Computed values

rVV10 gives N-site Se in AgNCO in P2_1/m (1 out of 12) a ΔE_sub of 2.77 eV.
DFT (r2SCAN) predicts that Ti-site Mn in TiNbGe (titanium niobium germanide) in P4/nmm (1 out of 8) has a ΔE_sub of 0.87 eV.
SCAN gives As-site Sn (site 1 of 2) in SrLaAs2O8 in I-4 (1 out of 4) (remark: doubtful: it includes the strain energy of another functional's geometry) a ΔE_sub of 2.50 eV.
DFT (PBEsol) predicts that Cu-site Pd (site 3 of 5) in La-Cu-In compound LaCu10In in Pmmm (1 out of 20) has a ΔE_sub of -0.67 eV.
hybrid DFT (HSE06) gives As substituting for Cd in rock-salt CdS in Fm-3m (1 in 27) (remark: doubtful: it includes the strain energy of another functional's geometry) a ΔE_sub of 1.69 eV.
hybrid DFT (HSE06) gives Ag-site In in ordered Sr0.75Ca0.25Ag in P4/mmm (1 out of 16) a ΔE_sub of -0.43 eV.
WC predicts that S-site As (site 1 of 2) in Cu2CdGeS3Te in Cm (1 out of 12) (remark: doubtful: it includes the strain energy of another functional's geometry) has a ΔE_sub of 1.30 eV.
BEEF-vdW predicts that Sn-site Sb (next to 6 S) in NbSnS3Se in P3m1 (1 out of 6) (remark: doubtful: it includes the strain energy of another functional's geometry) has a ΔE_sub of 0.99 eV.
hybrid DFT (HSE06) gives Sb substituting for Sn in Sc6PtSn2 in P31m (1 in 12) a ΔE_sub of -0.57 eV.
DFT (r2SCAN) predicts that Cu-site Be (site 1 of 2) in famatinite-type Cu3AsSe4 (1 out of 12) has a ΔE_sub of -0.70 eV.
DFT (r2SCAN) predicts that As-site Si (site 2 of 2) in Cs2As3 (cesium arsenide) in Fmmm (1 out of 18) has a ΔE_sub of 0.98 eV.
AM05 gives Ca-site La in Ca2NI in P6_3/mmc (1 out of 16) (remark: doubtful: it includes the strain energy of another functional's geometry) a ΔE_sub of 0.42 eV.
DFT (r2SCAN) predicts that Se-site N (site 2 of 4) in ordered ZnS0.5Se0.5 in Pm (1 out of 8) has a ΔE_sub of 3.22 eV.
DFT (r2SCAN) predicts that Ti-site Li (3-fold site) in TiO (titanium monoxide) in P-62m (1 out of 18) has a ΔE_sub of 1.54 eV.
hybrid DFT (HSE06) predicts that Nb-site vanadium (next to 7 Mo and 1 Nb) in Nb-Mo compound Nb9Mo7 in Pm-3m (1 out of 18) has a ΔE_sub of 0.26 eV.
PBEsol+D3 predicts that Ga-site In (site 3 of 6) in Ga6AlP6As in R3m (1 out of 18) (remark: doubtful: it includes the strain energy of another functional's geometry) has a ΔE_sub of 0.38 eV.
DFT (PBEsol) gives Rh-site Ni in LaRhSb2 (lanthanum rhodium antimonide) in C2/m (1 out of 8) a ΔE_sub of 0.27 eV.
hybrid DFT (HSE06) gives Al-site Ga (next to 8 Ni) in Ni-Cu-Al compound Ni3CuAl4 in Pmmm (1 out of 16) a ΔE_sub of 0.54 eV.
optPBE-vdW gives Au substituting for Pt (site 2 of 4) in TiPt4Ni3Si8 in Pm (1 in 8) (remark: doubtful: it includes the strain energy of another functional's geometry) a ΔE_sub of 1.57 eV.
r2SCAN+rVV10 predicts that Mg substituting for Ta in CuAl2-type Ta2Ni in I4/mcm (1 in 16) has a ΔE_sub of 1.39 eV.
AM05 predicts that O-site F in infinite-layer SrCuO2 in P4/mmm (1 out of 16) (remark: doubtful: it includes the strain energy of another functional's geometry) has a ΔE_sub of -1.77 eV.
hybrid DFT (HSE06) predicts that Ta-site W in Zr3Ta2C5 (zirconium tantalum carbide) in C2/m (1 out of 6) has a ΔE_sub of 1.96 eV.
PET-OMat-S (machine-learned potential) predicts that Nb-site Zr in Nb-Mo-Ru compound NbMoRu6 in P4/mmm (1 out of 4) has a ΔE_sub of -0.22 eV.
SCAN+rVV10 predicts that Mg-site Pb in Mg-Pt-Al compound Mg3Pt3Al2 in P6_3/mcm (1 out of 12) (remark: doubtful: it includes the strain energy of another functional's geometry) has a ΔE_sub of 1.25 eV.